First-principles data

Li4Mn3V3W2O16 [Cm], gap: own, wavelength: 589, thickness: 500
functional: r2SCAN+U with independent particles and r2SCAN+U's gap
α at λ = 589 nm: 13.31 per μm
maximum theoretical power conversion efficiency (PCE) of a solar absorber layer 500 nm thick: 22.8 %
ε_∞ (IPA): 6.05